Calculated properties

Within r2SCAN+rVV10, calcium and tungsten co-doped tetragonal-phase ZrO$_2$ (P42/nmc), at 3.12% and 3.12% of cation sites, respectively (σ = 0, single SQS configuration, Zr$_{30}$CaWO$_{64}$) (remark: not checked against measurements) is found to have an average high-frequency dielectric constant ε$_∞$ of 5.08.
Hf$_{0.75}$Zr$_{0.25}$O$_2$ (polar orthorhombic Pca2₁) doped with Al on 6.25% of the cation sublattice and charge-balanced by vacancies on 1.56% of O sites (σ = 0, single SQS configuration, Hf$_{23}$Zr$_7$Al$_2$O$_{63}$) was studied in DFT-PBEsol (remark: not checked against measurements), where its average high-frequency dielectric constant ε$_∞$ equals 5.11.
Within DFT-PBEsol, the P21/c monoclinic phase of ZrO$_2$ with Si dopants on 3.12% of cation sites and Sn co-dopants on 3.12% (σ = 0, single SQS configuration, Zr$_{30}$SiSnO$_{64}$) (remark: not checked against measurements) is found to have an average high-frequency dielectric constant ε$_∞$ of 5.22.
Within r2SCAN+rVV10, yttrium and vanadium co-doped tetragonal-phase ZrO$_2$ (P42/nmc), at 6.25% and 6.25% of cation sites, respectively (σ = 0, single SQS configuration, Zr$_{28}$Y$_2$V$_2$O$_{64}$) (remark: not checked against measurements) is found to have an average high-frequency dielectric constant ε$_∞$ of 5.12.
Hf$_{0.75}$Zr$_{0.25}$O$_2$ (polar orthorhombic Pca2₁) doped with Mg on 6.25% of the cation sublattice and charge-balanced by vacancies on 3.12% of O sites (σ = 0, single SQS configuration, Hf$_{23}$Zr$_7$Mg$_2$O$_{62}$) was studied in DFT-PBEsol (remark: not checked against measurements), where its average high-frequency dielectric constant ε$_∞$ equals 5.06.
the P21/c monoclinic phase of Hf$_{0.5}$Zr$_{0.5}$O$_2$ with Sc dopants on 12.5% of cation sites and Mo co-dopants on 6.25% (σ = 0, single SQS configuration, Hf$_{13}$Zr$_{13}$Sc$_4$Mo$_2$O$_{64}$) was studied in r2SCAN+rVV10 (remark: not checked against measurements), where its average high-frequency dielectric constant ε$_∞$ equals 4.98.
P42/nmc tetragonal Hf$_{0.5}$Zr$_{0.5}$O$_2$, K on 6.25% of cation sites, compensating O vacancies on 4.69% of O sites (σ = 0, single SQS configuration, Hf$_{15}$Zr$_{15}$K$_2$O$_{61}$) was studied in r2SCAN+rVV10 (remark: not checked against measurements; the tetragonal cell is distorted, and is tetragonal only on average), where its average high-frequency dielectric constant ε$_∞$ equals 4.73.
gallium and scandium co-doped monoclinic Hf$_{0.5}$Zr$_{0.5}$O$_2$ (P21/c) on 3.12% and 3.12% of cation sites respectively, with 1.56% of O sites vacant for charge compensation (σ = 0, single SQS configuration, Hf$_{15}$Zr$_{15}$GaScO$_{63}$) was studied in DFT-HSE06 (remark: not checked against measurements), where its average high-frequency dielectric constant ε$_∞$ equals 4.35.
tetragonal (P42/nmc) HfO2 with Y on 12.5% of the cation sites and compensating vacancies on 3.12% of the O sites (clamped to the polar phase's (111) plane at -2% biaxial strain, in its own lowest orientation, one quasi-random Hf28Y4O62 cell) was studied in DFT-PBEsol (remark: not checked against measurements; the tetragonal cell is distorted, and is tetragonal only on average), where its average high-frequency dielectric constant ε$_∞$ equals 5.03.
silicon-doped tetragonal-phase Hf$_{0.25}$Zr$_{0.75}$O$_2$ (P42/nmc), doping level 6.25% of cation sites (σ = 0, single SQS configuration, Zr$_{23}$Hf$_7$Si$_2$O$_{64}$) was studied in r2SCAN+rVV10 (remark: not checked against measurements; the tetragonal cell is distorted, and is tetragonal only on average), where its average high-frequency dielectric constant ε$_∞$ equals 4.90.
Within DFT-r2SCAN, monoclinic Hf$_{0.75}$Zr$_{0.25}$O$_2$ (P21/c) alloyed with Si at 6.25% of the metal sites (σ = 0, single SQS configuration, Hf$_{23}$Zr$_7$Si$_2$O$_{64}$) (remark: not checked against measurements) is found to have an average high-frequency dielectric constant ε$_∞$ of 4.52.
the P21/c monoclinic phase of Hf$_{0.5}$Zr$_{0.5}$O$_2$ with Ge dopants on 6.25% of cation sites and Ce co-dopants on 6.25% (σ = 0, single SQS configuration, Hf$_{14}$Zr$_{14}$Ge$_2$Ce$_2$O$_{64}$) was studied in DFT-r2SCAN (remark: not checked against measurements), where its average high-frequency dielectric constant ε$_∞$ equals 4.78.
polar orthorhombic (Pca21) HfO$_2$ with Ca on 6.25% of the cation sites and Nb on 12.5% of the cation sites (σ = 0, single SQS configuration, Hf$_{26}$Nb$_4$Ca$_2$O$_{64}$) was studied in DFT-r2SCAN (remark: not checked against measurements), where its average high-frequency dielectric constant ε$_∞$ equals 4.87.
Within DFT-PBEsol, monoclinic (P21/c) Hf0.5Zr0.5O2 with Zn on 6.25% of the cation sites and W on 6.25% of the cation sites (stress-free, one quasi-random Hf14Zr14Zn2W2O64 cell) (remark: not checked against measurements) is found to have an average high-frequency dielectric constant ε$_∞$ of 5.30.
polar orthorhombic (Pca21) ZrO2 with Y on 3.12% of the cation sites, Gd on 3.12% of the cation sites and compensating vacancies on 1.56% of the O sites (stress-free, one quasi-random Zr30YGdO63 cell) was studied in DFT-PBEsol (remark: not checked against measurements), where its average high-frequency dielectric constant ε$_∞$ equals 5.43.